DFT (r2SCAN) predicts that tetragonal Ga$_{4}$Ir$_{3}$NiSr$_{2}$ in P$\bar{4}$m2 has a volume of 18.7 Å³ per atom.
r²SCAN+rVV10 gives monoclinic BiSb$_{3}$Se$_{6}$ in P2$_{1}$/m an electrons per atom (filled shells, Bi 6s) of 2.0, a band centre from the valence band top (filled shells, Bi 6s) of -10.83 eV, an electrons per atom (filled shells, Bi 6p) of 2.3, an electrons per atom (filled shells, Sb 5s) of 1.9, a band centre from the valence band top (filled shells, Sb 5s) of -8.58 eV and an electrons per atom (filled shells, Sb 5p) of 2.5.
r²SCAN+rVV10 predicts that BaGeTe3 in #12 has an electron density of states mass of 0.84 m_e, an effective density of conduction states at 300 K of 1.9e+19 per cm³, a distance to the next conduction band of 0.00 eV, a hole mass of 0.53 m_e, a hole density of states mass of 0.75 m_e and an effective density of valence states at 300 K of 1.6e+19 per cm³.
r²SCAN+U+rVV10 gives triclinic TiTl$_{2}$NaBr$_{6}$ in P$\bar{1}$ a nearest neighbours (Ti–Br) of 2.56 Å, a nearest neighbours (Na–Br) of 2.83 Å and a nearest neighbours (Tl–Br) of 3.32 Å.
r²SCAN+rVV10 predicts that triclinic C$_{14}$H$_{14}$CoN$_{2}$O$_{8}$ in P$\bar{1}$ has a net moment of 0.00 μB per atom.
DFT (r2SCAN) predicts that triclinic RbPTeO$_{5}$ in P$\bar{1}$ has a field gradient Vzz (Te) of -60.4 ×10²¹ V/m² and a field gradient's asymmetry (Te) of 0.23.
DFT (r2SCAN) gives tetragonal SnGe$_{2}$O$_{4}$ in P4$_{2}$/mbc a bulk over shear modulus of 2.61, a longitudinal sound speed of 4.66 km/s, a transverse sound speed of 2.35 km/s, a mean sound speed of 2.63 km/s, a Debye temperature of 317 K and a minimum lattice thermal conductivity of 0.85 W/(m K).
r²SCAN+rVV10 predicts that monoclinic PaBiS$_{4}$ in C2/m has an elastic constant (C11) of 32.2 GPa, an elastic constant (C12) of 13.9 GPa, an elastic constant (C13) of 29.2 GPa, an elastic constant (C22) of 109 GPa, an elastic constant (C23) of 29.8 GPa and an elastic constant (C33) of 63.3 GPa.